Simulation summary

We ran HSE on the (010) surface of ScO2 (C2/m) (5.0 Å film) and found that its average nearest-neighbor distance is 1.832 Å, its vertical distance between the film's topmost and bottommost nuclei is 3.426 Å and its minimum atomic pair distance r_min is 1.413 Å.

We ran GGA-PBEsol on the hexagonal Ga2Gd (11-20) surface (P6/mmm, #191) (6.3 Å film) and found that its average nearest-neighbor distance is 2.696 Å, its vertical distance between the film's topmost and bottommost nuclei is 4.482 Å and its minimum atomic pair distance r_min is 2.487 Å.

We ran r²SCAN on the (10-10) surface of Ca5ZnPb3 (P63/mcm) (8.1 Å film) and found that its average nearest-neighbor distance is 3.207 Å, its vertical distance between the film's topmost and bottommost nuclei is 6.259 Å and its minimum atomic pair distance r_min is 3.106 Å.

When the monoclinic CoY3Te (110) surface (P2_1/m, #11) (10.4 Å film) is calculated with GGA-PBEsol, the average nearest-neighbor distance is 2.719 Å, the vertical distance between the film's topmost and bottommost nuclei is 9.664 Å and the minimum atomic pair distance r_min is 2.344 Å.

When the tetragonal ordered Ta0.2Nb0.8Mn (110) surface (P4/mmm, #123) (8.6 Å film) is calculated with r²SCAN, the average nearest-neighbor distance is 2.636 Å, the vertical distance between the film's topmost and bottommost nuclei is 6.671 Å and the minimum atomic pair distance r_min is 2.623 Å.

When a (001)-oriented film of Co2Mo (about 8 Å thick ({0001} on the underlying hexagonal axes), with Ni for the outermost Co) is calculated with GGA-PBEsol, the average nearest-neighbor distance is 2.461 Å, the vertical height h between the lowest and highest atoms is 6.171 Å and the minimum distance d_min from a substitution site to any atom in the rest of the slab is 2.484 Å.

When the cubic Zn2Mo3N (001) surface (P4_132, #213) (5.0 Å film) is calculated with r²SCAN, the average nearest-neighbor distance is 2.180 Å, the vertical distance between the film's topmost and bottommost nuclei is 4.100 Å and the minimum atomic pair distance r_min is 1.991 Å.

We ran r²SCAN on the orthorhombic CuNi2Ti (100) surface (Pmmn, #59) (8.3 Å film) and found that its average nearest-neighbor distance is 2.460 Å, its vertical distance between the film's topmost and bottommost nuclei is 6.324 Å and its minimum atomic pair distance r_min is 2.441 Å.

We ran r²SCAN on the orthorhombic Zn2Ni3La (110) surface (Cmcm, #63) (18.4 Å film) and found that its average nearest-neighbor distance is 2.489 Å, its vertical distance between the film's topmost and bottommost nuclei is 17.70 Å and its minimum atomic pair distance r_min is 2.270 Å.

We ran r²SCAN on the tetragonal Sc4YN5 (100) surface (I4/m, #87) (3.6 Å film) and found that its average nearest-neighbor distance is 2.109 Å, its vertical distance between the film's topmost and bottommost nuclei is 3.052 Å and its minimum atomic pair distance r_min is 2.057 Å.

When the monoclinic ZrInAgTe3 (010) surface (P2_1/m, #11) (6.1 Å film) is calculated with GGA-PBEsol, the average nearest-neighbor distance is 2.800 Å, the vertical distance between the film's topmost and bottommost nuclei is 5.507 Å and the minimum atomic pair distance r_min is 2.680 Å.

We ran GGA-PBEsol on a (010)-oriented film of GaTi2Ge3 (about 11 Å thick (on the ordered crystal's own axes), with Hf for the outermost Ti) and found that its average nearest-neighbor distance is 2.616 Å, its vertical height h between the lowest and highest atoms is 9.596 Å and its minimum distance d_min from a substitution site to any atom in the rest of the slab is 2.666 Å.

We ran GGA-PBEsol on the rhombohedral Al2Mn2V3 (10-11) surface (R-3m, #166) (3.5 Å film) and found that its average nearest-neighbor distance is 2.458 Å, its vertical distance between the film's topmost and bottommost nuclei is 2.627 Å and its minimum atomic pair distance r_min is 2.278 Å.

We ran GGA-PBEsol on the orthorhombic AlIn5As3Sb3 (010) surface (Amm2, #38) (8.6 Å film) and found that its average nearest-neighbor distance is 2.759 Å, its vertical distance between the film's topmost and bottommost nuclei is 6.182 Å and its minimum atomic pair distance r_min is 2.671 Å.

When the tetragonal In5Y4Sr (110) surface (P4/mmm, #123) (10.6 Å film) is calculated with r²SCAN, the average nearest-neighbor distance is 3.239 Å, the vertical distance between the film's topmost and bottommost nuclei is 8.919 Å and the minimum atomic pair distance r_min is 3.159 Å.

We ran r²SCAN on the tetragonal Ni4CoFe5 (110) surface (P4/mmm, #123) (5.2 Å film) and found that its average nearest-neighbor distance is 2.444 Å, its vertical distance between the film's topmost and bottommost nuclei is 4.016 Å and its minimum atomic pair distance r_min is 2.395 Å.

We ran r²SCAN on the hexagonal ordered Hf0.5Ti0.5Pd2Al (11-20) surface (P-6m2, #187) (4.2 Å film) and found that its average nearest-neighbor distance is 2.548 Å, its vertical distance between the film's topmost and bottommost nuclei is 2.238 Å and its minimum atomic pair distance r_min is 2.513 Å.

When the hexagonal Y3CBi (10-10) surface (P6_3/mmc, #194) (11.7 Å film) is calculated with r²SCAN, the average nearest-neighbor distance is 2.597 Å, the vertical distance between the film's topmost and bottommost nuclei is 9.648 Å and the minimum atomic pair distance r_min is 2.386 Å.

We ran r²SCAN on the (100) surface of Ta2NbW5 (I4/mmm) (11.3 Å film) and found that its average nearest-neighbor distance is 2.732 Å, its vertical distance between the film's topmost and bottommost nuclei is 9.143 Å and its minimum atomic pair distance r_min is 2.672 Å.

We ran r²SCAN on the orthorhombic TiWO4 (100) surface (P2_12_12, #18) (9.3 Å film) and found that its average nearest-neighbor distance is 1.897 Å, its vertical distance between the film's topmost and bottommost nuclei is 9.442 Å and its minimum atomic pair distance r_min is 1.827 Å.

When the rhombohedral AlAg3 (11-20) surface (R-3m, #166) (5.8 Å film) is calculated with r²SCAN, the average nearest-neighbor distance is 2.701 Å, the vertical distance between the film's topmost and bottommost nuclei is 4.198 Å and the minimum atomic pair distance r_min is 2.667 Å.

When the rhombohedral ordered Hf0.5Zr0.5Cu3 (11-20) surface (R-3, #148) (3.7 Å film) is calculated with r²SCAN, the average nearest-neighbor distance is 2.497 Å, the vertical distance between the film's topmost and bottommost nuclei is 2.782 Å and the minimum atomic pair distance r_min is 2.454 Å.

When the (11-20) surface of La2RhSe (R-3m) (6.2 Å film) is calculated with r²SCAN, the average nearest-neighbor distance is 2.835 Å, the vertical distance between the film's topmost and bottommost nuclei is 4.631 Å and the minimum atomic pair distance r_min is 2.732 Å.

We ran r²SCAN on the orthorhombic Zr3SiO (100) surface (Cmcm, #63) (5.2 Å film) and found that its average nearest-neighbor distance is 2.315 Å, its vertical distance between the film's topmost and bottommost nuclei is 3.885 Å and its minimum atomic pair distance r_min is 2.175 Å.